| crystal | case | functional | remark | absolute ²H quadrupole coupling constant C_Q, averaged over 6 sites [MHz] | smallest ²H NMR quadrupolar coupling magnitude C_Q in a set of 6 sites [MHz] | ²H quadrupole coupling e²qQ/h (C_Q), largest magnitude among 6 sites [MHz] | variability (1 SD) in the magnitude of the ²H QCC (C_Q) across 6 sites [MHz] |
|---|---|---|---|---|---|---|---|
| amorphous multicomponent oxide with In, Ga and Zn cations in a mole ratio of 3:2:1 | H on metal at an O vacancy holding one H (charge +1) | DFT (r2SCAN) | such values missed their lab check, which had only other elements; a learned potential made the glass; some sites include a lasting rearrangement of the glass | 0.048 | 0.031 | 0.069 | 0.017 |
| Ga-Zn-O in the amorphous phase (Ga:Zn at. ratio 2:1) | H on metal at an O vacancy holding one H (charge +1) | DFT (r2SCAN) | such values missed their lab check, which had only other elements; a learned potential made the glass; some sites include a lasting rearrangement of the glass | 0.073 | 0.053 | 0.095 | 0.014 |